Simulation summary

| crystal | symmetry | case | theory | result | experiment |
|---|---|---|---|---|---|
| Li2ZnIn2 | I4_1/amd | - | DFT (r2SCAN) | average volume per atom 20.1 Å3/atom | - |
| Ba2OI2 | P42/m | - | DFT (r2SCAN) | ρ_calc 4.87 g cm⁻³; decomposition energy (negative if stable) 56 meV atom⁻¹; cohesive energy per atom 4.32 eV atom⁻¹ | - |
| TlAsO4 | I-4 | - | DFT (r2SCAN) | DOS effective mass of electrons mde 0.52 m₀; smallest principal value of the conduction-band effective mass tensor 0.49 m₀; electron effective mass in the heaviest direction 0.61 m₀; splitting between the lowest and next conduction bands at the conduction band minimum 5.00 eV; hole density-of-states effective mass 3.20 m₀; hole effective mass in the lightest direction 3.19 m₀ | - |
| LaB2C4 | Pmma | - | DFT (r2SCAN) | ρ_calc 4.31 g cm⁻³; decomposition energy (negative if stable) 69 meV atom⁻¹; cohesive energy per atom 6.98 eV atom⁻¹; density of states at the Fermi level 0.17 per eV per atom | - |
| ZnTi3N2 | P-3m1 | - | DFT (r2SCAN) | average volume per atom 11.8 Å3/atom | - |
| B4N4H3F3 | R3 | wavelength: 532 | crystal optics for second-harmonic generation (r2SCAN+rVV10's bands, shifted to HSE06's gap) | walk-off angle along the optimal phase-matching direction at 532 nm 12.9 °; birefringence Δn at 532 nm 0.265; minimum phase-matchable second-harmonic wavelength λSH 205 nm | - |
| LiBF4 | I4_1/amd | - | DFT (PBEsol) | ρ_calc 2.62 g cm⁻³ | LiBF4 (P3121): density = 1.967 g/cm³ |
| K3Pd3H7 | Pmmm | - | r2SCAN+rVV10 | average volume per atom 13.2 Å3/atom | - |
| NbNBr2 | Imm2 | - | hybrid DFT (HSE06) | computed minimum vertical gap between the valence and conduction bands 1.73 eV | - |
| YCl3 | P63/m | - | r2SCAN+rVV10 | total magnetic moment per atom 0.00 μB per atom | - |
| Ge19Sb4I4 | P-43n | - | r2SCAN+rVV10 | total magnetic moment per atom 0.00 μB per atom | - |
| ZnCN2 | C2/c | - | r2SCAN+D4 | computed minimum vertical gap between the valence and conduction bands 3.43 eV | - |
| Ca3Tl | Fm-3m | - | DFT (r2SCAN) | formation energy per atom -0.21 eV atom⁻¹ | - |
| Zn4Sb2S7 | Cm | - | r2SCAN+rVV10 | formation energy per atom -0.65 eV atom⁻¹ | - |
| RbNbO3 | C2/m | - | hybrid DFT (HSE06) | computed bandgap 4.45 eV | - |
| MgCd(SCN)4 | I-4 | - | DD-r2SCANH with spin-orbit coupling | DD-r²SCANH direct–fundamental gap difference Eg,dir − Eg 0.13 eV | - |